Simulation summary

* cubic Si (silicon) [Fd-3m], (111) equi-biaxial tensile straining with free Poisson relaxation perpendicular to the plane: r2SCAN strain energy (at 12% biaxial strain) 323.5 meV/atom, strain energy (at 14% biaxial strain) 418.4 meV/atom, strain energy (at 16% biaxial strain) 518.8 meV/atom, strain energy (at 18% biaxial strain) 623.0 meV/atom, strain energy (at 20% biaxial strain) 729.1 meV/atom, strain energy (at 22% biaxial strain) 835.8 meV/atom